Calculated properties

Task: estimate the PBEsol ΔSCF on r²SCAN+rVV10 geometries result for a surface O atom (bonded to 2 Al, and to Al of the adsorbate; accepting an H bond from O; 0.1 Å above the adsorbate-free surface's top heavy atom) beside the adsorbed product of the step O-H* + AlEt3 → O-AlEt2* + C2H6 on hydroxylated α-Al2O3(0001), with 15.3 bridging OH per nm² (coverage 0.73 per nm²) (remark: its lab check passed, but had no case like this; the product may have lower forms).
Answer: O 1s XPS peak position on a binding-energy scale zeroed at the adsorbate-free surface's vacuum level and calibrated with one measured line 534.14 eV and O 1s core-level shift with respect to the substrate line -0.20 eV

Task: estimate the HSE06 ΔSCF on r²SCAN+rVV10 geometries result for a surface O atom (bonded to Si, and to Mo of the adsorbate; 0.3 Å below the adsorbate-free surface's top heavy atom) beside the adsorbed product of the step O-H* + MoOCl4 → O-MoCl4(OH)* on silanol-terminated SiO2 (α-cristobalite, (101) face) with 4.9 single ≡Si–OH sites per nm² (surface coverage 0.61 nm⁻²) (remark: its lab check passed, but had no case like this; the product may have lower forms).
Answer: O 1s XPS peak position on a binding-energy scale zeroed at the adsorbate-free surface's vacuum level and calibrated with one measured line 537.31 eV and O 1s core-level shift with respect to the substrate line -0.64 eV

Task: estimate the HSE06 ΔSCF on r²SCAN+rVV10 geometries result for a surface O atom (bonded to 2 Ti, and to Hf of the adsorbate; level with the adsorbate-free surface's top heavy atom; one of 2 alike) beside the adsorbed product of the step HfCl4 → HfCl3* + Cl* on clean anatase TiO2(101) (surface coverage 0.86 nm⁻²) (remark: its lab check passed, but had no case like this; the product may have lower forms).
Answer: O 1s XPS peak position on a binding-energy scale zeroed at the adsorbate-free surface's vacuum level and calibrated with one measured line 535.88 eV and O 1s core-level shift with respect to the substrate line 0.24 eV

Task: estimate the HSE06 ΔSCF on r²SCAN+rVV10 geometries result for a surface O atom (bonded to H and Ga; level with the surface's top heavy atom; one of 6 alike) of GaAs(110) with one OH on each surface Ga atom and one H on each surface As atom (remark: its lab check passed, but had no case like this; the surface is metastable, as it has a lower form).
Answer: O 1s photoelectron peak position on a vacuum-referenced binding-energy scale calibrated with one experimental line 535.67 eV

Task: estimate the HSE06 ΔSCF on r²SCAN+rVV10 geometries result for an O atom (bonded to C; one of 2 alike) of intact adsorbed CoCp(CO)2 on p(2×2) asymmetric-dimer reconstruction of clean Si(100) (surface coverage 0.85 nm⁻²) (remark: its lab check passed, but had no case like this; partly dissociated, with a bond stretched by over 18%; less sure, as electrons probably drifted into a level that the hole pulls down).
Answer: O 1s XPS peak position on a binding-energy scale zeroed at the adsorbate-free surface's vacuum level and calibrated with one measured line 538.60 eV

Q: What does HSE06 ΔSCF on r²SCAN+rVV10 geometries give for an O atom (in C2H3O2; bonded to C, and to 2 Y of the surface) of reacted acetic acid (split into C2H3O2 (on Y) and H (on O)) on Y2O3(111) (bixbyite, clean surface) (surface coverage 0.52 nm⁻²) (remark: its lab check passed, but had no case like this; other products may be lower)?
A: The O 1s XPS peak position on a binding-energy scale zeroed at the adsorbate-free surface's vacuum level and calibrated with one measured line is 536.76 eV and the O 1s core-level shift with respect to the substrate line is 3.01 eV.

Task: estimate the PBEsol ΔSCF on r²SCAN geometries result for an O atom (bonded to 3 Hf at 1.99 to 2.15 Å; 4.1 Å into the amorphous HfO2 from the electrode's outer plane) in a stack of metal-insulator-metal stack (amorphous HfO2, TiN(001) electrodes, O excess of 5.2 atoms/nm²) (remark: atoms' shifts narrowly missed their lab check; one small model of the interface; the stack has a lower, rebuilt form; the oxide's binding energies are probably too high).
Answer: O 1s binding energy relative to the Fermi level, calibrated to one measured line 529.77 eV

Task: estimate the RPBE ΔSCF on r²SCAN+rVV10 geometries result for an O atom (bonded to Mo, and to 3 Co of the surface) of intact adsorbed MoO2Cl2 on adsorbate-free Co(0001) (surface coverage 1.19 nm⁻²) (remark: its lab check passed, but had no case like this; partly dissociated, with a bond stretched by over 18%; at best metastable, as a reacted form is lower).
Answer: O 1s binding energy (referenced to the Fermi level, calibrated to one measured line) 530.53 eV

Q: What does RPBE ΔSCF on r²SCAN+rVV10 geometries give for a surface O atom (bonded to 3 Ru, and to Mo of the adsorbate; 0.1 Å above the adsorbate-free surface's top heavy atom) beside intact adsorbed MoF6 on (2×2)-O/Ru(0001) (0.25 ML, hcp hollow) (surface coverage 0.99 nm⁻²) (remark: its lab check passed, but had no case like this; partly dissociated, with a bond stretched by over 18%)?
A: The O 1s binding energy (referenced to the Fermi level, calibrated to one measured line) is 530.65 eV.

Task: estimate the PBEsol ΔSCF on r²SCAN+rVV10 geometries result for a surface O atom (bonded to 2 Hf, and to Zr of the adsorbate; accepting an H bond from O; 0.7 Å below the adsorbate-free surface's top heavy atom) beside reacted ZrCl4 (split into Cl3Zr (on Hf and O) and Cl (on Hf)) on hydroxylated (-111) face of monoclinic-phase HfO2 bearing 2.3 terminal and 2.3 bridging OH groups per square nanometer (surface coverage 0.76 nm⁻²) (remark: its lab check passed, but had no case like this; other products may be lower).
Answer: O 1s XPS peak position on a binding-energy scale zeroed at the adsorbate-free surface's vacuum level and calibrated with one measured line 535.65 eV and O 1s core-level shift with respect to the substrate line 0.30 eV

Task: estimate the PBEsol ΔSCF on r²SCAN+rVV10 geometries result for an O atom (bonded to C and Si, and to Mo of the surface) of intact adsorbed SiMe3(OEt) on adsorbate-free Mo(110) (surface coverage 0.89 nm⁻²) (remark: its lab check passed, but had no case like this).
Answer: O 1s binding energy (referenced to the Fermi level, calibrated to one measured line) 532.87 eV

Task: estimate the r²SCAN ΔSCF on r²SCAN+rVV10 geometries result for a surface O atom (bonded to Ir, and to C of the adsorbate; 0.8 Å above the adsorbate-free surface's top heavy atom) beside intact adsorbed CoCp(CO)2 on (111) surface of iridium with 25% of its fcc hollows occupied by oxygen in a 2×2 superstructure (surface coverage 0.98 nm⁻²) (remark: its lab check passed, but had no case like this; partly dissociated, with a bond stretched by over 18%; at best metastable, as a reacted form is lower; a bond of the surface opens).
Answer: O 1s binding energy (referenced to the Fermi level, calibrated to one measured line) 530.21 eV